First-principles data

cubic Laves phase LaPt2, r2SCAN lattice parameters and atomic positions / r²SCAN+SOC / mean Fermi velocity 4.35 ×10⁵ m/s
low-density a-InGaZnO4 (ρ = 5.24 g/cm³), O atom (bonded to 3 In and 1 Zn; 2.54 Å from the defect) at an O vacancy holding two H (charge 0; as two H on metals; the missing O was bonded to 2 In and 2 Zn; nearest metals In at 1.9 Å, In at 2.2 Å, Zn at 2.3 Å, Zn at 2.3 Å and Ga at 3.4 Å) / HSE06 on r²SCAN geometries (remark: such values missed their lab check; a learned potential made the glass) / quadrupole coupling C_Q of ¹⁷O 1.87 MHz
bare W(110) versus amorphous SiO2 with 4.1 OH per nm², initial uptake of Hf(NO3)4 after the inhibitor bis(dimethylamino)dimethylsilane (100 Pa; a full layer wherever it stays), precursor at 10 Pa / transition-state theory on optB88-vdW//r²SCAN+rVV10 (no better than guessing on published processes) (remark: r2SCAN+rVV10 missed its lab check on sticking probabilities; first steps on ideal surfaces, not a film's selectivity; one patch of a glass that a learned potential made; the slab has a lower form; this approach missed its lab check on selectivity; uptake on SiO2 is rough; uptake on W(110) may be too high) / log10 of the uptake rate on W(110) over that on SiO2 (150 °C) 8.1 / log10 of the uptake rate on W(110) over that on SiO2 (250 °C) 7.6 / log10 of the uptake rate on W(110) over that on SiO2 (350 °C) 7.3
F-covered amorphous HfO2 (6.7 F atoms/nm²), reaction Hf* + 4 F* + 2 Ga(NMe2)3(g) → Hf vacancy + HfF2(NMe2)2(g) + 2 GaF(NMe2)2(g) at a top Hf atom (originally bonded to 5 F and 1 O), A = 1.19 nm² per surface cell / rev-vdW-DF2//r²SCAN+rVV10 (remark: r2SCAN+rVV10 missed its lab check on which materials etch; one patch of a glass that a learned potential made; the surface is metastable, as it has a lower form) / overall reaction energy per atom removed 4.18 eV
Y/Ta co-substituted Pca2₁ HfO2 (Y on 3.12% of cation sites, Ta on 3.12% of cation sites), no applied stress, random alloy modelled by one Hf30YTaO64 SQS, single-domain, axis convention: 1 the longest axis, 3 parallel to P on the fluorite-referenced branch / DFT-r2SCAN (remark: not checked against measurements) / piezoelectric constant d33 -1.6 pm/V / piezoelectric constant d31 -4.1 pm/V / piezoelectric constant d32 -1.7 pm/V / piezoelectric constant d15 -3.3 pm/V / piezoelectric constant d24 6.8 pm/V / piezoelectric constant d33,f of a clamped film (along c) -3.24 pm/V
MoCl5 adsorbed on Ru(0001) precovered with 1 ML H in fcc hollows, not dissociated, surface concentration 0.99E14 cm-2 / r²SCAN+rVV10 (remark: not checked against measurements) / adsorption energy (negative if bound) -0.84 eV
one Mo atom on free-standing monolayer h-BN with a single B vacancy, at 2% biaxial tension / RPBE on r²SCAN+rVV10 geometries (remark: the same calculation in r2SCAN+rVV10 missed its lab check) / binding energy (at its deepest site, against the free atom, positive if bound) 8.73 eV / energy relative to the free atom (at the transition state for passing through) -6.89 eV / energy relative to an adatom on the pristine sheet (at its deepest site) -8.86 eV / energy relative to an adatom on the pristine sheet (at the transition state for passing through) -7.01 eV
antipolar orthorhombic Pbca HfO2 with cation fractions of 3.12% lutetium and 3.12% niobium, relaxed lattice parameters and positions (zero stress), one Hf30LuNbO64 SQS, no configurational averaging / HSE06 on r²SCAN+rVV10 geometries (remark: not checked against measurements) / highest filled level relative to the polar Pca21 phase's (aligned at the anions) -0.13 eV / lowest empty level relative to the polar Pca21 phase's (aligned at the anions) -0.03 eV